Computed values

crystal	symmetry	case	method	result
Mg2CdTe3	Cc	-	DD-RSH-CAM with spin-orbit coupling	calculated band gap 3.00 eV
Mg4ZnSe5	R3m	-	r2SCAN+rVV10	theoretical density 3.66 g/cc; energy relative to the most stable decomposition products 30 meV/atom; cohesive energy Ec 3.56 eV atom⁻¹
Ag2ZnSiTe4	I-4	-	HSE06+D3	calculated band gap 1.73 eV
Hf3SnO8	P1	temperature: 300, grain: 20	DFT (r2SCAN)	lattice contribution to the c-axis thermal conductivity at 300 K from Boltzmann transport theory at the r2SCAN level 5.89 W m-1 K-1